4H-SiC (P63mc), Ti on Si's site next to interstitial F, 4H polytype, charge 0, spin 1/2, on the quasi-cubic site of Si, about Cs symmetry, nucleus: Si with 4 C at 1.81 to 1.96 Å and 1 Ti at 2.58 Å, 2.58 Å from the atom with the most spin by PBEsol on HSE06 geometries (remark: this charge is never the stable one; rough, as it's sensitive to the k-mesh; the isotropic part lacks core polarization) => ²⁹Si isotropic hyperfine coupling constant -16.0 MHz, anisotropic ²⁹Si hyperfine constant b (A∥ = a + 2b) -1.09 MHz
(0001) face of wurtzite-structure ZnO after hydroxylation, carrying 5.6 OH bridges per nm², Cl atom (in Cl2Ga; bonded to Ga) of the adsorbed product of the step O-H* + GaCl3 → O-GaCl2* + HCl, θ = 0.92 nm⁻² by r²SCAN ΔSCF on r²SCAN+rVV10 geometries (remark: its lab check passed, but had no case like this; the slab has an unscreened polarization field; the slab's own field lowers the top's lines by roughly 0.2 eV against the substrate's; the product may have lower forms) => Cl 2p3/2 BE (vs. E_vac of the adsorbate-free surface, one-point calibration to experiment) 202.44 eV
amorphous indium gallium zinc oxide with an atomic ratio of In:Ga:Zn = 2:1:1, In atom (neighbours O at 2.07, 2.09, 2.15, 2.17 and 2.24 Å; nearest metal Ga at 3.14 Å; 3.64 Å from the defect) at an O vacancy (charge +2; the missing O was bonded to 2 Ga and 1 Zn; nearest metals Ga at 1.8 Å, Zn at 1.9 Å, Ga at 2.7 Å, Ga at 2.7 Å and Ga at 3.4 Å) by LAK ΔSCF on r²SCAN geometries (remark: not checked against measurements; a learned potential made the glass; without the cell's charged background, about 0.2 eV higher per unit of positive charge) => In 3d XPS binding energy shift vs. the mean over In atoms in the defect-free film 0.18 eV
non-crystalline InGaZnO₄ formed by cooling at 3 kelvin per picosecond, nearest metal to an H on metal at an O vacancy holding one H (charge +1) by DFT (r2SCAN) (remark: such values missed their lab check; a learned potential made the glass; some sites include a lasting rearrangement of the glass) => largest absolute ⁷¹Ga NQCC (C_Q) across 10 sites where that atom is Ga 21.8 MHz, ⁷¹Ga NMR C_Q magnitude spread (1σ, 10 sites where that atom is Ga) 3.8 MHz
cubic diamond (C), Be–Sn defect pair (Be_C–Sn_C), charge -1, spin 1/2, about C3v symmetry, nucleus: C with 3 C at 1.52 Å, 1 Be at 1.62 Å and 1 Sn at 2.46 Å, 1.62 Å from the atom with the most spin, mean of 3 alike by PBEsol on HSE06 geometries => carbon-13 contact hyperfine coupling -0.19 MHz, dipolar ¹³C hyperfine coupling constant T (A∥ = a_iso + 2T) 6.37 MHz, Voronoi spin population of the atom 0.056 electrons
Mg atom inserted into amorphous Zr₄₁Si₁₁N₄₈, relaxation started from the biggest holes in the network, averaged over sites by DFT (r2SCAN) (remark: a learned potential made the glass) => net atomic charge of Mg from Bader analysis, saddle point of the easiest hop 1.59 e, VB(Mg) at the TS of the lowest-Ea hop 6.4 Å3, magnetic moment of Mg at the easiest hop's saddle 0 μ_B, closest-atom distance from Mg at the transition state of the lowest-barrier diffusion hop 2.12 Å
amorphous Ga-Zn oxide (Ga:Zn = 1:2), Zn atom (bonded to 4 O; 3.61 Å from the defect) (the lower in coupling of 2 such) at an O vacancy holding two H (charge 0; as two H on metals; the missing O was bonded to 2 Ga and 1 Zn; nearest metals Zn at 1.7 Å, Ga at 2.3 Å, Ga at 2.3 Å, Zn at 3.4 Å and Ga at 3.4 Å) by DFT (r2SCAN) (remark: such values missed their lab check; a learned potential made the glass) => QCC C_Q for Zn-67 -15.5 MHz, asymmetry parameter η of the electric field gradient tensor 0.65
one CH4 molecule on free-standing monolayer h-BN with a triangular 16-atom hole (ten B and six N) whose 12 rim atoms are replaced by O, upper-side physisorption minimum, relaxed defect with inequivalent faces (one labelled upper) by HSE06-D3(BJ) on r²SCAN+rVV10 geometries => calculated HOMO–LUMO gap at the Γ point in a periodic sheet of 112 atoms 6.04 eV
Al (Fm3̄m, #225), random substitution of aluminum by bromine, 5.8 defects per 100 lattice sites, static lattice, directionally averaged by LDA + Kubo-Greenwood on PBEsol geometries (remark: the lattice partly rebuilt itself on relaxing; a cell changed shape, which a film might not allow) => residual resistivity ρ0 23.6 micro-ohm cm, residual electrical resistivity normalized by defect concentration 4.1 μΩ cm per % of sites
Si₂H₆* → 2 SiH₃* reaction on silicon-terminated tetragonal WSi₂(112) precovered with 8.0 chlorine atoms per nm², A = 1.24 nm² by harmonic transition-state theory on rev-vdW-DF2 (remark: this method missed its lab check on clean surfaces' barriers; the layer has a lower arrangement that the search missed; the surface itself rearranges; may include a further rebuilding of the surface; no saddle, and the path may rise further) => decadic logarithm of the reactive sticking coefficient at 300 °C in the absence of blocking by the layer -23.1
amorphous gallium zinc oxide with an atomic Ga:Zn ratio of 2:1, O atom (neighbours Ga at 1.83 Å (which has 4 O), Ga at 1.85 Å (4 O), Zn at 1.96 Å (4 O)), pristine, quenched model 8, 1 eV broadening, energies calibrated against the measured ZnO peak by LAK with a full core hole on r²SCAN geometries (remark: such values missed their lab check; a learned potential made the glass) => O K-edge absorption threshold (taken at a cross-section of 0.25 Mb) 532.40 eV, center of gravity of the O K-edge absorption from 528 to 548 eV 538.76 eV, E_peak of the O K-edge absorption (single peak) 535.0 eV
α-quartz SiO2 (P3221), S on O's site next to interstitial H, charge 0, spin 1/2, about C1 symmetry, nucleus: Si with 3 O at 1.60 to 1.61 Å and 1 S at 2.08 Å, 2.91 Å from the atom with the most spin by PBEsol on HSE06 geometries (remark: this charge is never the stable one) => Voronoi spin population of the atom 0.011 electrons
an extra H atom in amorphous Ti42C17N41, mean over cells, most stable site half filled in equilibrium with ideal H2 gas by DFT (r2SCAN) (remark: not checked against measurements; a learned potential made the glass) => log₁₀[p_gas(25 °C)/bar] -7.1, log₁₀[p_gas(100 °C)/bar] -4.3, log₁₀[p_gas(400 °C)/bar] 0.8
zinc-blende GaAs (F-43m), N on As's site next to Si on Ga's site, in its lowest form at each charge by DFT (r2SCAN) => defect relaxation volume in charge state -1 at EF = E_VBM -24.2 Å3, relaxation volume in charge state -1 with the Fermi level at the conduction band minimum -41.9 Å3, minimum dE_f/dε over defect orientations for biaxial tensile strain in the (001) plane, q = -1, EF at the VBM 98 meV/%, (dE_f/dε_∥)_max over orientations, (001) biaxial strain, tension positive, q = -1, EF = E_VBM 180 meV/%, dE_f/dε for uniaxial stress ∥ [110] (ε > 0 in tension, q = -1, EF = E_VBM, min. over orientations) -27 meV/%, max ∂E_form/∂ε for [110] uniaxial stress, tension positive, maximum taken over orientations, charge state q = -1, εF = VBM 124 meV/%
Hf_Si in TiSi(210) (Si/Ti-terminated, site depth 3.4 Å), axis convention b < c < a by rev-vdW-DF2 (remark: this method missed its lab check on pure metals) => reaction energy ΔE for host + Hf(s) → Hf-substituted host + Si(s) 3.60 eV, energy of segregation from the corresponding site 5.0 Å deep to this site (negative if favorable) 0.21 eV
the reaction RhCl(PF3)2* + H* → Rh(PF3)2* + HCl* on Rh(111) precovered with 5.1 H per nm², 1.57 nm² cell by harmonic transition-state theory on rev-vdW-DF2 (remark: this method missed its lab check on clean surfaces' barriers; it may split as it lands; the barrier may be too low, as DFT didn't follow the whole path; DFT didn't follow the whole path; may be too fast, as any rise to the separated fragments isn't counted) => log10 of the forward reaction rate per site in s⁻¹ at unit coverages and 200 °C -0.9, log10 of the forward reaction rate per site in s⁻¹ at unit coverages and 300 °C 1.9, log10 of the forward reaction rate per site in s⁻¹ at unit coverages and 400 °C 3.9
the gas-phase ligand exchange RhHF5 + SiH4 → RhH2F4 + SiH3F by CCSD(T)//ωB97X-D3(BJ) (remark: not checked against measurements; a large T1 diagnostic; a species has a lower, rearranged form; a species is a high-lying quartet, not what would really form) => heat of reaction ΔH at 298 K -226.1 kJ/mol
Co (P63/mmc), randomly placed interstitial B atoms, 3.1 per 100 lattice sites, begun with parallel moments by DFT-PBEsol => volumetric mass density 9.31 g/cm^3, volume dilatation referred to a perfect lattice of as many sites (uncertain by no less than 0.5 percentage points) 2.3 %
an O vacancy near the interface of Al2O3 on 4H-SiC(0001), 0.5 Å into the amorphous Al2O3 from interface 2, the C face, (000-1), of 4H-SiC against Al2O3, total charge +1, reaction: H in the O vacancy → the vacancy + H on a nearby anion by HISS + transition-state theory with a kT/h prefactor (remark: one path at one site in one model; the products have a lower arrangement; not checked against measurements) => zero-point-corrected log10 of the reverse reaction rate in s⁻¹ at 125 °C 6.7, zero-point-corrected log10 of the reverse reaction rate in s⁻¹ at 400 °C 9.5
rhombohedral YOF, Ba atom occupying an Y lattice site (Ba_Y) by r²SCAN with HSE06 band edges + a polaron self-interaction correction (remark: a charge may not be stable; such peaks were too low in GaN; this method missed its lab check on levels) => emission peak energy for radiative electron capture in charge state 0 3.89 eV
Cl-adsorbed Au(100) (θ = 11.9 Cl/nm², initially adsorbate-free surface), cell area 1.34 nm² by r²SCAN+rVV10 (remark: a rebuilt layer, which a real surface needn't reach) => broken back-bond count per simulation cell 28
Sc-Al compound ScAl (Pm3̄m, #221), vacancy-mediated Ir diffusion, substitutional on the Al site, paired with V_Al by optB86b-vdW on r²SCAN geometries (remark: not checked against measurements; the whole cell distorts, so it may depend on the cell's size; an upper bound; activation energies built on it missed their lab check) => 3D migration barrier 2.62 eV, energy of the highest solute–vacancy exchange transition state above the lowest-energy solute–vacancy pair 2.57 eV
organosilicate glass (SiCOH) with CH3/Si = 1/3 (Si₃₀C₁₀O₅₅H₃₀ model), reaction Si-CH3 + HBr → Si-Br + CH4 of one molecule with one Si-CH3 bond, one representative site, d(Si–C) = 1.83 Å, attacked Si bound to 3 O + 1 C, leaving C to 3 H + 1 Si, ∠Si–C–X = 109°, 111°, 112° by rev-vdW-DF2 on r²SCAN+rVV10 geometries (remark: the same calculation in r2SCAN+rVV10 missed its lab check on reaction energies; the glass is a bond-switching model) => reaction energy E_rxn (w.r.t. the isolated molecule and bare glass, by-product outgassed, negative if downhill) -0.84 eV
TiCl* dissociation to Ti* + Cl* on Al-terminated Al₃Ti(110) at a preadsorbed C density of 10.7 nm⁻², A = 1.4 nm² by r²SCAN+rVV10//rev-vdW-DF2 (remark: the same calculation in rev-vdW-DF2 missed its lab check on clean surfaces' barriers; the layer has a lower arrangement that the search missed; the surface itself rearranges; may include a further rebuilding of the surface) => ΔETS relative to the clean surface (gas-phase reference for both) -2.86 eV